compound & system & method & remark & result \\
\hline
a free-standing (111) film of 3 cation layers cut from polar orthorhombic (Pca21) ZrO2 & polar axis c, in-plane lattice relaxed, with areas as cut, bare, faces named by its polarization as cut & r2SCAN+rVV10 & not checked against measurements; the film left that phase as it relaxed, and what it became depends on the search & excess energy per surface area (mean of both faces, relative to the crystal) 1.237 J/m²; energy relative to the bulk monoclinic (P21/c) phase 623.8 meV per cation; vacuum level at the polarization's positive face minus that at its negative face 0.00 eV \\
free-standing (101) slab of polar orthorhombic (Pca21) HfO$_2$ with 8 cation layers & polar c axis, 1×2 supercell, 3 OH⁻ adsorbed on the positive surface and as many H⁺ on the negative surface per 73 Å² cell & one-shot HSE06 on r2SCAN+rVV10 orbitals and geometries & not checked against measurements; includes the effect of the field from its faces' net charge & excess energy per surface area (mean of both faces, relative to the crystal and free H2O at 0 K) 1.159 J/m²; energy relative to the bulk monoclinic (P21/c) phase and free H2O at 0 K 400.9 meV per cation; energy change from the bare film (per pair of charges put on the faces, taking up H2O, negative if favorable) -2.339 eV \\
a free-standing (110) film of 2 cation layers cut from tetragonal (P42/nmc) Hf0.5Zr0.5O2 & indexed on a 3.6 × 3.6 × 5.2 Å cell, Hf and Zr in alternate planes, in-plane lattice relaxed, with areas as cut, bare, held to its symmetry & PBEsol on r2SCAN+rVV10 geometries & not checked against measurements; the film left that phase as it relaxed, and what it became depends on the search & excess energy per surface area (mean of both faces, relative to the crystal) 2.640 J/m²; energy relative to the bulk monoclinic (P21/c) phase 2267.2 meV per cation; magnitude of the difference between its faces' vacuum levels 0.01 eV \\